Relaxed structures from a DFT study of these cases:
- a Zn vacancy with added H near the interface of amorphous Al2O3 on ZnO(11-20)
- a Zn vacancy near the interface of amorphous Al2O3 on ZnO(11-20)

They can include metastable forms and reference structures, such as a clean host or a free molecule. Learned potentials proposed many of the starting structures, and made any amorphous part.

A periodic cell (Al50HO139Zn63, net moment 1 μB), relaxed in r2SCAN:
253
Lattice="11.2082 0 0 0 10.4233 0 0 0 24.4161" pbc="T T T"
Zn 7.525 2.709 0.264
O 3.938 7.173 0.525
O 9.656 1.742 0.595
Zn 3.821 5.172 0.629
O 7.553 10.065 0.604
Zn 9.545 10.209 0.597
O 7.537 4.623 0.705
Zn 1.856 2.629 0.793
O 1.859 4.633 0.764
O 9.462 7.295 0.85
Zn 1.989 7.929 0.781
Zn 7.627 7.949 0.831
O 1.989 9.83 0.801
Zn 3.735 0.086 0.95
O 3.776 2.092 0.856
Zn 9.293 5.263 0.945
O 6.717 2.096 2.19
Zn 6.72 0.142 2.313
Zn 10.335 2.533 2.256
O 4.723 4.661 2.293
Zn 6.629 5.218 2.261
Zn 4.819 7.819 2.269
O 4.869 9.808 2.349
O 10.374 9.781 2.347
O 1.026 1.976 2.386
Zn 4.877 2.696 2.405
O 10.398 4.531 2.371
O 1.119 7.192 2.433
O 6.675 7.215 2.363
Zn 10.475 7.826 2.441
Zn 1.023 10.413 2.351
Zn 1.025 5.24 2.476
O 3.9 1.972 3.946
O 9.462 1.969 3.923
Zn 7.604 2.631 3.859
O 7.576 4.604 3.919
O 3.908 7.214 3.916
O 7.602 9.797 3.906
Zn 2.026 2.579 3.971
O 2.019 4.558 3.999
Zn 3.867 5.238 3.963
Zn 9.449 5.176 3.998
O 9.478 7.157 4.001
Zn 2.044 7.843 4.029
Zn 7.613 7.812 3.979
O 2.022 9.81 3.971
Zn 3.897 10.412 3.977
Zn 9.469 10.417 3.964
O 6.705 1.952 5.501
Zn 10.426 2.567 5.534
O 4.814 4.557 5.545
O 1.083 1.943 5.573
Zn 4.837 2.576 5.575
O 10.426 4.545 5.581
Zn 1.082 5.176 5.62
Zn 6.678 5.191 5.555
O 1.092 7.155 5.612
O 6.695 7.17 5.6
Zn 4.831 7.802 5.573
Zn 10.431 7.779 5.605
O 4.83 9.774 5.571
O 10.423 9.759 5.566
Zn 1.085 10.393 5.591
Zn 6.695 10.395 5.555
Zn 7.646 2.542 7.128
O 7.644 4.52 7.133
O 7.654 9.734 7.145
O 3.914 1.906 7.169
O 9.511 1.91 7.152
Zn 2.054 2.538 7.178
O 2.035 4.513 7.201
Zn 9.505 5.144 7.221
Zn 3.898 5.157 7.191
O 3.906 7.129 7.174
O 9.503 7.125 7.214
Zn 2.046 7.758 7.231
Zn 7.636 7.761 7.227
O 2.039 9.736 7.174
Zn 9.51 10.359 7.212
Zn 3.922 10.345 7.254
O 6.752 1.866 8.748
O 4.919 9.651 8.73
O 1.112 1.885 8.779
Zn 4.883 2.493 8.785
Zn 10.455 2.5 8.769
O 4.866 4.507 8.754
O 10.442 4.475 8.818
Zn 1.106 5.102 8.839
Zn 6.71 5.129 8.754
O 1.116 7.075 8.831
Zn 4.84 7.731 8.832
Zn 10.477 7.733 8.812
O 10.449 9.708 8.812
Zn 1.128 10.329 8.809
Zn 6.72 10.307 8.804
O 6.73 7.102 8.858
Zn 2.129 2.481 10.336
Zn 7.68 2.479 10.348
O 7.674 4.457 10.313
O 7.743 9.655 10.344
O 9.54 1.8 10.377
O 3.995 2.211 10.429
Zn 3.923 4.939 10.435
O 3.931 6.959 10.389
O 9.567 7.053 10.419
Zn 2.132 7.701 10.415
O 1.84 9.576 10.385
O 1.993 4.504 10.461
Zn 9.54 5.061 10.478
Zn 7.689 7.694 10.466
Zn 9.597 10.229 10.532
H 4.702 9.787 10.748
O 5.027 9.559 11.638
Zn 10.542 2.373 11.925
O 1.209 1.786 11.981
O 6.804 1.798 12.042
Zn 6.808 5.048 11.993
Zn 4.854 7.666 12.005
Zn 6.79 10.202 12.036
Zn 4.873 2.364 12.107
O 10.53 4.34 12.072
O 4.936 4.486 12.12
Zn 10.483 7.617 12.065
Zn 1.231 10.204 12.088
Zn 1.15 5.138 12.166
O 6.747 7.037 12.225
O 1.232 7.16 12.244
O 10.505 9.6 12.217
O 8.036 4.115 13.126
O 9.245 6.516 13.209
O 8.031 9.279 13.221
O 2.672 9.435 13.236
O 2.475 4.219 13.32
O 9.337 1.526 13.416
O 3.6 1.668 13.448
Al 7.776 2.43 13.414
Al 2.064 2.499 13.392
O 3.783 6.78 13.412
Al 9.683 4.824 13.645
Al 4.032 5.014 13.593
Al 7.855 7.553 13.557
Al 2.323 7.76 13.564
Al 9.602 9.952 13.896
Al 3.737 0.071 14.18
O 0.66 2.851 14.375
O 0.225 5.516 14.366
O 5.39 10.081 14.466
O 11.149 0.273 14.615
O 6.813 1.991 14.811
Al 10.439 1.963 14.836
O 9.984 8.358 14.821
O 4.898 4.185 14.879
O 9.556 3.688 15.067
Al 11.167 7.056 15.141
O 1.402 8.106 15.102
Al 6.764 0.248 15.348
O 7.536 7.354 15.323
Al 1.295 4.313 15.374
O 8.551 10.373 15.518
O 2.607 0.277 15.667
O 2.752 5.536 15.699
Al 1.022 9.833 15.696
Al 6.174 3.222 15.933
O 2.443 3.022 16.088
O 6.864 4.874 16.248
Al 3.787 4.137 16.305
O 4.977 7.71 16.33
Al 9 7.845 16.251
Al 6.333 6.554 16.414
O 10.155 1.82 16.599
O 10.307 6.685 16.635
Al 9.936 3.572 16.796
Al 3.182 1.552 16.938
O 4.707 2.646 16.928
O 0.307 4.39 16.897
Al 3.44 6.73 16.977
O 6.335 0.064 17.052
Al 9.463 0.2 17.081
O 11.141 9.755 17.201
O 7.305 2.765 17.342
O 4.529 5.36 17.503
Al 5.031 9.125 17.638
O 1.729 6.802 17.737
O 8.745 8.806 17.689
O 3.934 0.068 17.882
Al 7.411 4.594 17.921
Al 0.164 5.914 17.99
O 7.197 6.601 18.003
Al 7.019 1.272 18.207
O 9.177 4.452 18.165
O 3.873 7.896 18.409
O 2.136 1.573 18.483
O 8.673 0.75 18.611
O 2.779 4.144 18.927
Al 7.605 8.101 18.872
Al 11.104 9.036 18.857
Al 1.316 3.052 19.125
Al 4.498 4.511 19.079
O 10.684 7.313 19.132
O 6.152 9.109 19.146
Al 2.832 0.122 19.235
O 6.257 4.179 19.243
Al 2.358 7.642 19.155
O 1.63 9.233 19.324
O 10.854 2.396 19.361
O 0.384 4.761 19.424
Al 9.963 3.96 19.754
O 6.285 1.482 19.906
Al 9.677 1.269 20.085
O 10.384 9.957 20.19
O 8.641 2.784 20.323
Al 5.735 10.265 20.449
Al 6.967 3.139 20.524
O 2.188 6.644 20.508
O 8.157 7.74 20.502
Al 2.314 4.804 20.699
Al 9.801 6.966 20.652
O 3.929 10.299 20.679
O 4.188 4.738 20.822
O 1.738 3.043 20.904
O 9.47 5.239 20.921
O 6.875 4.385 21.817
O 11.033 7.647 21.776
O 6.648 9.662 21.842
O 1.382 0.156 22.035
O 10.137 1.177 21.975
Al 10.874 9.926 21.958
Al 5.288 5.087 22.133
Al 7.104 7.793 22.12
Al 1.637 1.962 22.227
O 5.459 6.849 22.155
Al 1.604 7.104 22.157
O 1.821 5.281 22.389
Al 3.14 10.115 22.358
Al 8.643 4.946 22.516
O 2.934 8.276 22.551
O 3.296 1.579 22.735
O 8.475 6.797 22.793
O 8.78 3.305 23.122
Al 10.111 2.264 23.38
Al 4.58 7.928 23.419
O 10.152 9.23 23.446
O 0.666 2.749 23.523
O 4.627 4.177 23.526
O 6.123 1.581 23.633
O 10.294 5.33 23.609
Al 10.214 7.372 23.563
O 4.517 9.815 23.59
Al 6.359 10.171 23.613
Al 4.551 2.4 23.683
Al 0.835 5.107 23.796
O 6.392 8.256 23.814
O 0.866 7.005 23.928

A periodic cell (Al50HO139Zn63, charge -1), relaxed in r2SCAN:
253
Lattice="11.2082 0 0 0 10.4233 0 0 0 24.4161" pbc="T T T"
Zn 7.514 2.724 0.265
O 3.931 7.185 0.518
O 9.674 1.753 0.594
Zn 3.821 5.186 0.625
O 7.553 10.079 0.58
Zn 9.545 10.22 0.592
O 7.534 4.641 0.699
O 3.775 2.105 0.844
Zn 1.858 2.646 0.795
O 1.859 4.645 0.757
O 9.461 7.304 0.844
Zn 1.98 7.939 0.778
Zn 7.623 7.959 0.82
O 1.979 9.842 0.788
Zn 3.725 0.096 0.933
Zn 9.292 5.273 0.948
O 6.724 2.108 2.177
Zn 6.724 0.15 2.299
Zn 10.341 2.545 2.261
O 4.723 4.674 2.288
Zn 6.632 5.234 2.264
Zn 4.819 7.831 2.271
O 4.871 9.82 2.318
O 10.373 9.791 2.337
Zn 1.022 10.422 2.348
O 1.033 1.988 2.385
Zn 4.882 2.709 2.393
O 10.402 4.543 2.369
O 1.12 7.204 2.433
O 6.677 7.23 2.356
Zn 10.472 7.837 2.442
Zn 1.029 5.253 2.479
O 3.906 1.985 3.929
O 9.472 1.98 3.924
Zn 7.611 2.638 3.856
O 7.582 4.612 3.914
O 3.911 7.223 3.913
O 7.605 9.811 3.884
Zn 9.471 0 3.966
Zn 2.03 2.589 3.98
O 2.023 4.569 4.001
Zn 3.873 5.249 3.971
Zn 9.456 5.186 4.008
O 9.482 7.166 3.999
Zn 7.616 7.828 3.981
Zn 2.046 7.853 4.039
O 2.025 9.822 3.957
Zn 3.9 10.421 3.954
O 6.717 1.963 5.498
Zn 10.438 2.573 5.542
O 4.836 9.778 5.528
O 10.434 9.765 5.549
O 1.098 1.954 5.583
Zn 4.85 2.59 5.554
O 4.824 4.571 5.553
O 10.435 4.551 5.585
Zn 1.092 5.186 5.637
Zn 6.693 5.204 5.558
O 1.102 7.162 5.619
O 6.702 7.177 5.594
Zn 4.835 7.81 5.585
Zn 10.435 7.787 5.615
Zn 1.09 10.398 5.592
Zn 6.699 10.398 5.553
O 3.917 1.931 7.145
Zn 7.677 2.545 7.123
O 7.649 4.525 7.136
O 7.675 9.74 7.116
O 9.541 1.919 7.167
Zn 2.055 2.554 7.202
O 2.05 4.528 7.215
Zn 9.52 5.146 7.241
Zn 3.915 5.17 7.21
O 3.925 7.135 7.192
O 9.514 7.121 7.218
Zn 7.642 7.772 7.233
O 2.04 9.734 7.162
Zn 3.914 10.357 7.209
Zn 9.525 10.358 7.213
Zn 2.057 7.759 7.254
Zn 4.94 2.489 8.709
O 4.926 9.751 8.688
O 1.161 1.907 8.827
O 6.794 1.889 8.759
Zn 10.488 2.487 8.795
O 4.853 4.458 8.799
O 10.472 4.468 8.826
Zn 6.709 5.139 8.755
Zn 10.504 7.738 8.816
Zn 4.845 7.858 8.84
O 10.455 9.706 8.799
Zn 1.145 10.333 8.819
Zn 6.737 10.311 8.791
Zn 1.135 5.097 8.876
O 1.147 7.065 8.861
O 6.718 7.103 8.851
O 7.689 4.46 10.302
O 7.763 9.645 10.325
H 4.059 0.864 10.381
O 4.025 1.845 10.379
O 9.614 1.799 10.427
Zn 7.76 2.48 10.35
Zn 3.921 5.105 10.408
O 9.578 7.04 10.41
O 3.956 7.055 10.403
Zn 7.706 7.683 10.447
Zn 2.134 7.796 10.443
O 1.864 9.659 10.414
Zn 2.087 2.441 10.468
O 2.071 4.433 10.476
Zn 9.563 5.053 10.484
Zn 9.635 10.214 10.533
O 4.981 9.718 11.931
O 6.824 1.815 12.012
Zn 10.638 2.343 12.005
O 4.918 4.448 12.047
Zn 6.819 5.064 11.969
Zn 4.866 7.795 11.999
Zn 6.821 10.179 11.981
O 1.309 1.771 12.144
Zn 4.938 2.441 12.113
O 10.541 4.324 12.074
Zn 10.496 7.591 12.062
Zn 1.218 10.2 12.126
Zn 1.181 5.067 12.192
O 6.731 7.033 12.207
O 1.233 7.103 12.244
O 10.502 9.569 12.229
O 8.018 4.115 13.118
O 9.23 6.498 13.194
O 8.041 9.25 13.196
O 2.665 9.391 13.231
O 9.314 1.523 13.413
O 3.737 1.585 13.364
Al 7.77 2.428 13.409
O 2.484 4.156 13.377
O 3.78 6.755 13.373
Al 4.183 10.282 13.435
Al 4.032 5.003 13.541
Al 9.669 4.81 13.639
Al 7.841 7.539 13.553
Al 2.311 7.732 13.573
Al 2.184 2.383 13.724
Al 9.58 9.922 13.891
O 0.584 2.853 14.368
O 0.199 5.514 14.361
O 11.081 0.245 14.619
O 5.444 9.983 14.564
Al 10.399 1.932 14.846
O 6.791 1.991 14.802
O 4.92 4.216 14.836
O 9.938 8.329 14.837
O 9.517 3.695 15.08
Al 11.139 7.052 15.139
O 1.364 8.091 15.092
Al 1.277 4.329 15.31
O 7.515 7.31 15.318
Al 6.768 0.254 15.376
O 8.537 10.374 15.516
O 2.723 5.547 15.715
Al 0.976 9.832 15.706
O 2.385 0.364 15.775
O 2.518 2.989 15.794
Al 6.162 3.213 15.934
Al 3.786 4.159 16.24
O 6.859 4.852 16.25
O 4.968 7.7 16.329
Al 8.966 7.801 16.261
Al 6.301 6.525 16.414
O 10.126 1.813 16.614
O 10.29 6.647 16.639
Al 9.954 3.57 16.786
Al 3.156 1.515 16.858
O 4.661 2.694 16.93
O 0.352 4.353 16.895
Al 3.424 6.746 16.972
O 6.345 0.076 17.08
Al 9.435 0.18 17.081
O 11.07 9.722 17.214
O 7.281 2.75 17.35
O 4.531 5.373 17.472
Al 5.019 9.142 17.596
O 1.712 6.817 17.74
O 8.683 8.782 17.678
O 3.947 0.092 17.869
Al 7.41 4.577 17.914
Al 0.165 5.911 17.982
O 7.181 6.569 18.005
Al 7.02 1.268 18.227
O 9.18 4.436 18.156
O 3.853 7.918 18.392
O 2.145 1.621 18.451
O 8.668 0.735 18.627
O 2.757 4.175 18.89
Al 7.565 8.078 18.868
Al 11.089 9.041 18.866
Al 4.488 4.494 19.032
Al 1.307 3.067 19.108
O 10.67 7.317 19.132
Al 2.346 7.67 19.146
O 6.121 9.092 19.142
Al 2.822 0.155 19.193
O 6.246 4.171 19.235
O 1.617 9.262 19.315
O 10.851 2.398 19.378
O 0.369 4.768 19.422
Al 9.951 3.96 19.752
O 6.275 1.479 19.917
Al 9.668 1.27 20.086
O 10.374 9.957 20.208
O 8.627 2.784 20.319
Al 5.709 10.257 20.432
Al 6.952 3.138 20.521
O 2.178 6.665 20.498
O 8.135 7.731 20.498
Al 9.785 6.965 20.645
Al 2.308 4.825 20.672
O 3.905 10.315 20.662
O 4.179 4.742 20.786
O 1.747 3.06 20.886
O 9.453 5.238 20.918
O 6.859 4.389 21.811
O 11.017 7.628 21.777
O 6.63 9.662 21.83
O 1.37 0.181 22.04
O 10.127 1.193 21.982
Al 10.867 9.951 21.966
Al 5.269 5.095 22.106
O 5.442 6.856 22.146
Al 7.089 7.797 22.113
Al 1.635 1.987 22.215
Al 1.592 7.109 22.151
Al 3.128 10.129 22.34
O 1.817 5.289 22.373
Al 8.626 4.953 22.516
O 2.919 8.289 22.542
O 3.291 1.595 22.723
O 8.459 6.801 22.794
O 8.766 3.311 23.122
Al 10.107 2.285 23.38
Al 4.566 7.939 23.411
O 10.154 9.233 23.442
O 0.664 2.787 23.508
O 4.612 4.19 23.507
O 6.115 1.592 23.621
O 10.288 5.333 23.605
Al 10.213 7.372 23.557
O 4.506 9.827 23.572
Al 6.35 10.18 23.598
Al 4.546 2.413 23.67
Al 0.832 5.1 23.782
O 6.379 8.264 23.807
O 0.864 7.004 23.924

A periodic cell (Al50HO139Zn63, charge +2, net moment 1 μB), relaxed in HSE06:
253
Lattice="11.2082 0 0 0 10.4233 0 0 0 24.4161" pbc="T T T"
Zn 7.529 2.695 0.213
O 3.944 7.151 0.492
O 9.655 1.728 0.563
Zn 3.826 5.145 0.584
O 7.548 10.028 0.591
Zn 9.54 10.195 0.565
O 1.854 4.619 0.731
O 7.552 4.58 0.717
Zn 1.993 7.906 0.748
O 3.769 2.075 0.825
Zn 1.844 2.61 0.757
O 9.464 7.276 0.812
Zn 7.623 7.912 0.798
O 2.003 9.8 0.828
Zn 3.745 0.067 0.886
Zn 9.305 5.238 0.891
O 6.689 2.071 2.216
Zn 10.325 2.521 2.23
Zn 6.624 5.193 2.244
Zn 4.817 7.797 2.227
Zn 6.714 0.124 2.287
O 4.71 4.648 2.275
O 6.67 7.197 2.346
O 4.86 9.789 2.319
O 10.364 9.772 2.34
Zn 1.012 10.407 2.333
O 1.022 1.971 2.373
Zn 4.854 2.68 2.374
O 10.388 4.52 2.354
Zn 1.016 5.224 2.435
O 1.108 7.179 2.415
Zn 10.461 7.813 2.402
Zn 7.594 2.629 3.846
O 9.454 1.966 3.92
O 7.562 4.601 3.929
Zn 3.844 5.248 3.916
O 3.893 7.229 3.906
O 7.573 9.797 3.928
Zn 3.887 10.41 3.888
Zn 9.439 10.413 3.932
O 3.881 1.97 3.96
Zn 1.999 2.582 3.956
O 2 4.562 3.993
Zn 9.437 5.171 3.962
O 9.465 7.156 3.983
Zn 2.022 7.846 3.992
Zn 7.6 7.808 3.951
O 2.01 9.821 4.002
O 6.682 1.977 5.53
Zn 4.839 2.646 5.532
Zn 10.393 2.579 5.527
O 4.789 4.612 5.542
Zn 6.673 5.213 5.541
Zn 4.82 7.8 5.538
Zn 0.987 10.408 5.549
Zn 6.694 0.005 5.557
O 1.067 1.957 5.596
O 10.404 4.557 5.581
Zn 1.051 5.202 5.583
O 1.075 7.185 5.61
O 6.679 7.195 5.606
Zn 10.398 7.778 5.58
O 4.816 9.788 5.571
O 10.358 9.765 5.589
Zn 3.661 0.138 6.837
Zn 7.625 2.578 7.134
O 7.619 4.55 7.149
O 9.482 1.923 7.175
O 3.887 1.991 7.189
Zn 1.985 2.63 7.187
O 1.998 4.589 7.215
Zn 3.862 5.191 7.158
Zn 9.486 5.172 7.202
O 3.896 7.218 7.206
O 9.473 7.158 7.218
Zn 2.004 7.776 7.218
Zn 7.609 7.783 7.218
O 1.985 9.77 7.204
O 7.558 9.771 7.236
Zn 9.465 10.372 7.224
O 1.092 1.936 8.812
O 6.709 1.921 8.799
Zn 10.411 2.544 8.781
Zn 4.861 2.601 8.797
O 10.401 4.515 8.827
O 4.846 4.629 8.762
Zn 6.736 5.149 8.774
Zn 1.052 5.16 8.844
O 1.085 7.153 8.849
Zn 10.42 7.759 8.816
Zn 1.029 10.406 8.783
Zn 6.913 0.005 8.93
O 6.727 7.159 8.9
Zn 4.814 7.401 8.875
O 10.41 9.741 8.867
O 5.068 9.512 9.79
O 9.521 1.842 10.408
Zn 7.668 2.538 10.408
Zn 2.058 2.577 10.379
O 7.643 4.505 10.364
O 9.56 7.079 10.446
O 1.947 9.649 10.412
O 3.963 2.441 10.471
O 1.912 4.583 10.492
Zn 3.877 4.827 10.499
Zn 9.526 5.085 10.503
O 3.862 6.913 10.461
Zn 2.05 7.596 10.462
Zn 7.708 7.731 10.507
O 7.726 9.7 10.504
H 2.851 9.975 10.482
Zn 9.587 10.278 10.599
O 5.076 9.457 11.096
O 1.207 1.782 12.01
Zn 10.532 2.403 11.965
Zn 4.849 7.427 12.029
O 6.774 1.833 12.085
O 10.506 4.359 12.098
Zn 6.801 5.065 12.065
Zn 10.444 7.612 12.115
Zn 4.867 2.498 12.174
O 4.912 4.585 12.224
Zn 1.115 5.153 12.242
O 10.515 9.592 12.243
Zn 6.756 10.266 12.209
O 6.739 7.088 12.257
O 1.218 7.211 12.261
Zn 1.164 10.238 12.255
O 8.033 4.12 13.158
O 9.219 6.505 13.226
O 2.773 9.438 13.152
O 2.462 4.209 13.338
O 8.048 9.27 13.262
O 9.335 1.524 13.423
O 3.6 1.663 13.428
Al 2.066 2.495 13.436
Al 7.785 2.446 13.46
O 3.756 6.801 13.485
Al 7.861 7.557 13.609
Al 2.322 7.798 13.57
Al 9.674 4.824 13.678
Al 3.969 5.038 13.742
Al 9.611 9.936 13.942
Al 3.77 0.086 14.17
O 5.49 10.116 14.197
O 0.639 2.853 14.368
O 0.242 5.534 14.364
O 11.189 0.267 14.591
O 6.804 1.983 14.824
Al 10.432 1.955 14.845
O 9.982 8.338 14.844
O 4.9 4.138 14.918
O 9.559 3.674 15.08
O 1.408 8.144 15.079
Al 11.193 7.063 15.17
Al 6.795 0.234 15.3
O 7.534 7.337 15.347
Al 1.304 4.296 15.366
O 8.578 10.396 15.508
O 2.654 0.252 15.633
O 2.802 5.506 15.653
Al 1.036 9.847 15.721
O 2.461 2.985 16.04
Al 6.172 3.205 15.965
O 6.873 4.855 16.259
O 4.986 7.704 16.31
Al 9.004 7.787 16.282
Al 3.788 4.101 16.35
Al 6.33 6.527 16.443
O 10.181 1.8 16.597
O 10.328 6.657 16.639
Al 9.97 3.55 16.806
Al 3.197 1.534 16.949
O 0.335 4.377 16.881
O 6.305 0.037 16.974
O 4.703 2.626 16.966
Al 3.469 6.717 16.97
Al 9.475 0.182 17.087
O 11.159 9.748 17.192
O 7.305 2.734 17.339
O 4.553 5.356 17.493
Al 5.035 9.102 17.639
O 1.754 6.781 17.694
O 8.769 8.804 17.676
O 3.932 0.041 17.86
Al 7.436 4.561 17.919
Al 0.192 5.893 17.993
O 7.232 6.604 17.992
O 9.198 4.431 18.148
Al 7.01 1.232 18.183
O 3.889 7.871 18.395
O 2.141 1.545 18.462
O 8.666 0.73 18.593
Al 11.118 9.018 18.85
O 2.803 4.111 18.878
Al 7.625 8.105 18.864
Al 1.333 3.027 19.116
Al 4.516 4.489 19.069
O 10.709 7.295 19.115
Al 2.368 7.62 19.129
O 6.176 9.125 19.109
Al 2.84 0.099 19.224
O 6.272 4.165 19.225
O 10.866 2.38 19.335
O 1.646 9.209 19.29
O 0.41 4.733 19.406
Al 9.982 3.94 19.739
O 6.294 1.464 19.881
Al 9.689 1.254 20.069
O 10.395 9.945 20.163
O 8.658 2.768 20.297
Al 5.747 10.255 20.437
Al 6.985 3.115 20.498
O 2.19 6.618 20.472
O 8.171 7.734 20.482
Al 9.809 6.955 20.636
O 3.944 10.279 20.649
Al 2.326 4.785 20.677
O 4.193 4.719 20.796
O 1.767 3.023 20.88
O 9.486 5.228 20.883
O 11.043 7.641 21.747
O 6.887 4.354 21.789
O 6.653 9.639 21.819
O 10.149 1.157 21.945
Al 10.884 9.908 21.934
O 1.395 0.131 21.996
Al 5.302 5.059 22.103
O 5.473 6.819 22.128
Al 1.611 7.09 22.122
Al 7.109 7.769 22.096
Al 1.65 1.932 22.197
Al 3.152 10.089 22.321
O 1.83 5.271 22.358
Al 8.662 4.928 22.471
O 2.947 8.254 22.513
O 3.306 1.544 22.708
O 8.487 6.774 22.754
O 8.804 3.297 23.09
Al 10.123 2.245 23.349
Al 4.587 7.901 23.381
O 10.164 9.215 23.42
O 0.679 2.702 23.493
O 4.639 4.145 23.492
Al 10.222 7.359 23.53
O 6.126 1.55 23.626
O 10.31 5.319 23.573
O 4.524 9.786 23.557
Al 6.365 10.14 23.59
Al 4.556 2.371 23.655
Al 0.847 5.115 23.763
O 6.397 8.231 23.779
O 0.874 6.996 23.892
